DFT results

O replacing N in the TiN(001) / a-Al$_{2}$O$_{3}$ / TiN(001) stack with 5.2 O atoms per nm² in excess, interface 1, electrode-side interfacial plane, coordination 5 Ti, 8.6×10^13 cm^-2 by LAK (remark: one site in one model; not checked against measurements) => formation energy at the electrode's Fermi level (against O2 molecules and N2 molecules) -2.46 eV
InGaZnO$_{4}$ (amorphous, low density, 5.53 g/cm³), O atom (bonded to 3 In; 3.50 Å from the defect) at interstitial H (charge +1; as a hydroxyl; nearest metals In at 2.7 Å, In at 2.7 Å, Ga at 2.9 Å, In at 3.6 Å and Ga at 4.0 Å) by r²SCAN (remark: such values missed their lab check; a learned potential made the glass) => quadrupole coupling C_Q of ¹⁷O 5.48 MHz, field-gradient asymmetry η 0.14
atomic F adsorbed on α-cristobalite SiO2(101) with 2.4 OSiMe3 and 2.4 OH per nm², coverage 0.61 per nm², reacted: on 1 Si, CH3 came loose from the slab, and in the surface 1 Si-C bond opened by rev-vdW-DF2//r²SCAN+rVV10 (remark: not checked against measurements; one of several forms of this termination; other products may be lower) => reactive adsorption energy from the gas (negative if exothermic) -3.56 eV
GaN(0001) with 75% of the surface Ga atoms terminated by OH and 25% by H$_{2}$O, etch step *Ga + *OH + HF(g) + H2O(g) → *Ga-F + H2O(g) + H2O(g) (HF turning OH into H2O, with H2O as the proton's relay), in-plane supercell area: 1.05 nm2 by rev-vdW-DF2//r²SCAN+rVV10 (remark: not checked against measurements; other bonds change too; the polar slab has an unscreened field; the surface is metastable, as it has a lower form) => co-adsorption energy of both molecules before reaction (negative if bound) -1.31 eV
freestanding (001)-oriented Hf$_{0.5}$Zr$_{0.5}$O$_{2}$ thin film 6 cation layers thick, cut from the ferroelectric orthorhombic Pca2_1 phase, polar axis c, Hf and Zr in alternate planes, at +3% biaxial strain, with 1 × (OH⁻ added on the positive face and H⁺ added on the negative face) per 28 Å² cell by LDA on r²SCAN+rVV10 geometries (remark: not checked against measurements; sensitive to the arrangement of H) => vacuum level at the polarization's positive face minus that at its negative face 0.72 eV
Au [Fm-3m], cadmium replacing gold at the intrinsic stacking fault on the (111) plane by PBEsol on rescaled r²SCAN geometries (VASP) (remark: not checked against measurements) => segregation energy (on the site nearest the fault plane, negative if bound) -0.054 eV
a-In–Ga–Zn–O with cation ratio In:Ga:Zn = 1:1:2, Zn atom (bonded to 4 O; 2.74 Å from the defect) at interstitial H (charge -1; as H on metal; nearest metals Zn at 1.7 Å, Zn at 1.9 Å, In at 2.2 Å, Zn at 2.7 Å and Ga at 3.5 Å) by LAK on r²SCAN geometries (remark: such values missed their lab check; a learned potential made the glass; usually not the lowest form at this charge) => quadrupole coupling C_Q of ⁶⁷Zn 25.1 MHz
reaction P(CF$_{3}$)$_{3}$(g) + e⁻ → P(CF$_{3}$)$_{2}$⁻(g) + CF$_{3}$(g) by ωB97M-V//ωB97X-D3(BJ) (remark: not checked against measurements) => thermochemical threshold energy at 0 K 0.21 eV
Mo(110) with adsorbed CHC(O)CHC by rev-vdW-DF2 (remark: this method missed its lab check) => formation energy (against CH4(g), H2O(g) and H2(g)) 3.15 eV
F-covered AlN(0001) (3 F per 4 topmost Al), surface F atom (bonded to 2 Al; 0.5 Å below the surface's top heavy atom; one of 6 alike) by r²SCAN ΔSCF on r²SCAN+rVV10 geometries (remark: its lab check passed, but had no case like this; the slab has an unscreened polarization field) => core-level F 1s binding energy (from the vacuum level, calibrated to one measured line) 692.13 eV
zirconium rhodium germanide (ZrRhGe) [Pnma], r2SCAN-relaxed structure, b < a < c by HSE06 + Boltzmann transport with a constant mean free path (remark: the same calculation in r2SCAN missed its lab check) => apparent carrier density from the size of the mean Hall coefficient at 295 K 13.1 ×10²² cm⁻³, Hall mobility at 295 K per nm of mean free path 0.274 cm²/(V s)
polar orthorhombic HfO$_{2}$ (space group 29) with cation-site Be at 3.12% and compensating O vacancies on 1.56% of the O sublattice, (001) film, 0% biaxial strain, one Hf$_{31}$BeO$_{63}$ SQS by r²SCAN (remark: not checked against measurements) => lattice constant a 5.248 Å, lattice constant b 5.045 Å, lattice constant c 5.050 Å